GaCu<sub>2</sub>BS<sub>4</sub> (space group No. 82) by MPB, on r2SCAN+rVV10 with the gap of HSE06 → min. pitch of two adjacent waveguides operating at 1550 nm 1482 nm
Sn<sub>2</sub>BeMgP<sub>4</sub> (space group No. 82) by MPB, on r2SCAN with the gap of HSE06 → min. pitch of two adjacent waveguides operating at 1550 nm 1204 nm
chalcopyrite CdSiAs<sub>2</sub> (space group No. 122) by MPB, on r2SCAN+rVV10 with the gap of HSE06 → min. pitch of two adjacent waveguides operating at 1550 nm 1052 nm
Al<sub>2</sub>SiTe (space group No. 122) by MPB, on r2SCAN with the gap of HSE06 → min. pitch of two adjacent waveguides operating at 1550 nm 1159 nm
BeCd<sub>4</sub>Te<sub>5</sub> (space group No. 82) by MPB, on r2SCAN with the gap of HSE06 → min. pitch of two adjacent waveguides operating at 1550 nm 1419 nm
AlSb by MPB, on r2SCAN with the gap of HSE06 → min. pitch of two adjacent waveguides operating at 1550 nm 1107 nm
Na2Zn2Si2O7 (space group Ama2) by MPB, on r2SCAN with the gap of HSE06 → min. pitch of two adjacent waveguides operating at 1550 nm 5048 nm
ordered Hg<sub>0.5</sub>Zn<sub>0.5</sub>Se<sub>0.5</sub>S<sub>0.5</sub> (space group No. 160) by MPB, on r2SCAN+rVV10 with the gap of HSE06 → min. pitch of two adjacent waveguides operating at 1550 nm 1391 nm
CuAlTe2 (space group I-42d) by MPB, on r2SCAN with the gap of HSE06 → min. pitch of two adjacent waveguides operating at 1550 nm 1315 nm
SiC<sub>4</sub>N<sub>4</sub>H<sub>10</sub> (space group No. 15) by MPB, on r2SCAN with the gap of HSE06 → min. pitch of two adjacent waveguides operating at 1550 nm 3485 nm
ordered AgIn<sub>0.5</sub>Al<sub>0.5</sub>Se<sub>2</sub> (space group No. 82) by MPB, on r2SCAN with the gap of HSE06 → min. pitch of two adjacent waveguides operating at 1550 nm 1533 nm
AuHgTeF (space group No. 11) by MPB, on r2SCAN with the gap of HSE06 → min. pitch of two adjacent waveguides operating at 1550 nm 1175 nm